{"formula": "TiTa2NbCo8", "sg": "R3m", "case": "+1.6% uniaxial strain along [0001]", "xc": "PBE", "magnetic moment per atom [Bohr magnetons per atom]": 0.2}
{"formula": "Bh PtCo", "sg": "P-6m2", "xc": "PBEsol", "magnetic moment per atom [Bohr magnetons per atom]": 1.1, "measured": "PtCo (tetragonal, P4/mmm): saturation moment per atom 1.18 μB"}